## TaNbO2N2 [C2/m], (110) surface
band alignment (HSE06, as a correction to r2SCAN) results
HSE06 conduction band offset relative to cubic SiC: -0.10 eV
valence-band discontinuity ΔEv seen by holes from cubic SiC (HSE06 hybrid functional): 0.94 eV
minimum band offset relative to cubic SiC at the most stable surface (HSE06): -0.10 eV

## Ga8GeSi7O28 [No. 1]
DFT (r2SCAN) results
B0: 128 GPa

## TlNdTe4(001) surface [No. 125]
r2SCAN+rVV10 results
remark: may be polar
surface energy per unit area: 0.5 J/m²

## Ta4Cr3 [No. 191]
DFT (r2SCAN) results
elongation of the equilibrium crystal habit: 1
Wulff shape flatness: 1.04
area-weighted mean surface energy from the Wulff construction: 2.83 J/m²
formation energy ΔEf for a 5 nm crystallite: 0.403 eV/atom

## GaNbO3 [No. 12]
hybrid DFT (HSE06) results
calculated lowest direct bandgap: 2.82 eV
calculated band gap including spin-orbit coupling: 2.57 eV
D_calc: 4.01 g/cm3
decomposition energy (negative if stable): 157 meV/atom

## SrAu2SnSe4 [I222]
hybrid DFT (HSE06) results
net magnetic moment μ: 0.0 Bohr magnetons per atom

## Y12Si5S28 [No. 143]
hybrid DFT (HSE06) results
calculated energy band gap: 2.5 eV
expt.: Y6Si2.5S14 (alloy, hexagonal, P63): band gap = 2.4 eV

## BGGSe (BaGa2GeSe6) [No. 1]
r2SCAN+rVV10 results
formation energy per atom: -1.0 eV/atom

## Co11Ga24Al [No. 139]
DFT (r2SCAN) results
remark: the magnetic order is undecided
net magnetic moment μ: 0.1 Bohr magnetons per atom

## Sr2HfO4 [P42/ncm]
DFT (r2SCAN) results
volume: 15 Å³/atom

## Pb31OsSe32 [No. 42]
r2SCAN+rVV10 results
B0: 51 GPa

## LaCuZn [P-62m]
DFT (r2SCAN) results
shear modulus μ: 15 GPa
elastic modulus (E): 41 GPa

## Sr24Hf5MoO36 [P-3]
r2SCAN0 results
formation energy per atom: -3.1 eV/atom

## strontium tellurate (SrTeO4) [No. 60], (010) surface plane, slab: large
the study of adsorption in HSE06+D4 (starting from r2SCAN's structures) results
OH adsorption energy (HSE06+D4): 2.06 eV

## NaCl-type scandium monohydride
DFT (r2SCAN) results
net magnetic moment μ: 0.1 Bohr magnetons per atom

## InSnSe3 [No. 162]
HSE06+D3 results
volume: 26 Å³/atom